Calculated properties

With r2SCAN+rVV10, we obtain for Ca4 Hg1 Mn1 O6 (C2/m) a ΔHf of -2.6 eV atom⁻¹.
Calculations on Cd1 Mg1 S2 Se2 Zn2 (Cm) with DFT (PBEsol) yield a ΔHf of -0.8 eV atom⁻¹.
With MACE-MPA-0 (machine-learned potential), we obtain for C1 Mo2 N1 Ta2 (P-3m1) a ΔHf of -0.4 eV atom⁻¹.
With HSE06 hybrid DFT, we obtain for O4 V1 W1 (Pmn2_1) (remark: doubtful: it includes the strain energy of another functional's geometry) a ΔHf of -2.3 eV atom⁻¹.
With HSE06 hybrid DFT, we obtain for CoNiGe (Pmc21) (remark: doubtful: it includes the strain energy of another functional's geometry) a ΔHf of 0.0 eV atom⁻¹.
With rev-vdW-DF2, we obtain for S3 Se1 Sn2 (Cm) a ΔHf of -0.5 eV atom⁻¹.
Calculations on Y8ON3 (C222) with DFT-LDA (remark: doubtful: it includes the strain energy of another functional's geometry) yield a ΔHf of -1.7 eV atom⁻¹.
With DFT (PBEsol), we obtain for TaSn2 (P6422) a ΔHf of 0.0 eV atom⁻¹.
With rev-vdW-DF2, we obtain for Bi1 Ge2 Sb3 Te8 (Pm) a ΔHf of -0.1 eV atom⁻¹.
With r2SCAN meta-GGA, we obtain for Al2 Ba1 Sn2 (P4/nmm) a ΔHf of -0.3 eV atom⁻¹.
With DFT (PBEsol), we obtain for Au1 C2 Co2 La4 Pd1 (I4/mmm) a ΔHf of -0.4 eV atom⁻¹.
With PET-OMAD-S (machine-learned potential), we obtain for Ag3 Te4 V1 (P-43m) a ΔHf of -0.1 eV atom⁻¹.
With PET-OMat-S (machine-learned potential), we obtain for Ti4Cu2Al3Pt (Amm2) a ΔHf of -0.5 eV atom⁻¹.
With HSE06 hybrid DFT, we obtain for Al4 Ni3 Ti1 (I4/mmm) (remark: doubtful: it includes the strain energy of another functional's geometry) a ΔHf of -0.6 eV atom⁻¹.
With MS0, we obtain for Cd1 Pb1 S3 Sn1 (P3m1) (remark: doubtful: it includes the strain energy of another functional's geometry) a ΔHf of -0.4 eV atom⁻¹.
With PET-OMat-S (machine-learned potential), we obtain for Al8 Fe1 Mn1 Pd4 (P2/m) a ΔHf of -0.6 eV atom⁻¹.
Calculations on Ag1 In2 Ni1 (Imm2) with SevenNet-0 (machine-learned potential) yield a ΔHf of -0.1 eV atom⁻¹.
Calculations on Sn8C4AsPSe2 (Imm2) with DFT (PBEsol) yield a ΔHf of 0.6 eV atom⁻¹.
Calculations on Cu1 Ga1 Hg2 S2 Te2 (C2) with SevenNet-0 (machine-learned potential) yield a ΔHf of -0.3 eV atom⁻¹.
Calculations on Ce2 Si7 (Cmmm) with HSE06 hybrid DFT (remark: doubtful: it includes the strain energy of another functional's geometry) yield a ΔHf of -0.3 eV atom⁻¹.
Calculations on Au8 Li3 (C2/m) with DFT (PBEsol) yield a ΔHf of -0.4 eV atom⁻¹.
Calculations on Sc3CoIn (P63/mmc) with HSE06 hybrid DFT (remark: doubtful: it includes the strain energy of another functional's geometry) yield a ΔHf of -0.3 eV atom⁻¹.
With HSE06 hybrid DFT, we obtain for In2SnBi2 (C2/m) (remark: doubtful) a ΔHf of 0.1 eV atom⁻¹.
With DFT (PBEsol), we obtain for Al2 Ni5 Pd6 Pt3 (C2) a ΔHf of -0.3 eV atom⁻¹.
With rVV10, we obtain for InAlTe3 (R3m) a ΔHf of -0.3 eV atom⁻¹.
Calculations on Fe2 Mo1 S8 W5 (P1) with DFT (PBEsol) yield a ΔHf of -0.5 eV atom⁻¹.
Calculations on Ba1 Pb4 S4 Te1 (Imm2) with HSE06 hybrid DFT yield a ΔHf of -0.9 eV atom⁻¹.
Calculations on La1 Mg1 Pd2 Zn1 (I-4m2) with DFT (PBEsol) yield a ΔHf of -0.6 eV atom⁻¹.
Calculations on BaZn2Ge2O7 (Cmcm) with DFT-LDA (remark: doubtful: it includes the strain energy of another functional's geometry) yield a ΔHf of -2.1 eV atom⁻¹.
With r2SCAN meta-GGA, we obtain for Ba2SnTe3 (C2/c) a ΔHf of -1.5 eV atom⁻¹.
Calculations on La1 P1 S1 Y1 (R3m) with DFT (PBEsol) yield a ΔHf of -2.0 eV atom⁻¹.
Calculations on Be3 S1 Te3 Zn1 (R3m) with optPBE-vdW yield a ΔHf of -0.5 eV atom⁻¹.